Task: estimate the HSE06 hybrid DFT result for the H_i–F_i center in m-hafnium(IV) oxide (q = +1, S = 1/2, approximately C1 symmetry).
Answer: net spin on all the F atoms 0.08 electrons, net spin on all the H atoms 0.00 electrons, net spin on all the Hf atoms -0.02 electrons and net spin on all the O atoms 0.94 electrons

Task: estimate the HSE06 hybrid DFT result for the Mg_Si–F_O center in low quartz (silicon(IV) oxide) (q = 0, S = 1/2, approximately C1 symmetry) (remark: HSE06, which gave the structure, may spread the hole too far).
Answer: net spin on all the F atoms 0.00 electrons, net spin on all the Mg atoms -0.01 electrons, net spin on all the O atoms 1.01 electrons and net spin on all the Si atoms -0.01 electrons

Q: What does PBEsol on HSE06 geometries give for the H_i–F_i center in bixbyite diindium trioxide (Ia-3, #206) (q = +1, S = 1/2, approximately C1 symmetry) (remark: the defect's images may have set the spin's place)?
A: The net spin on all the F atoms is 0.02 electrons, the net spin on all the H atoms is 0.00 electrons, the net spin on all the In atoms is -0.01 electrons and the net spin on all the O atoms is 0.98 electrons.

Q: What does HSE06 hybrid DFT give for the V_Ga–F_N center in α-gallium mononitride (charge q = +1, electron spin 1, symmetry ≈ Cs) (remark: the ground state is unsure)?
A: The net spin on all the F atoms is 0.00 electrons, the net spin on all the Ga atoms is -0.03 electrons and the net spin on all the N atoms is 2.02 electrons.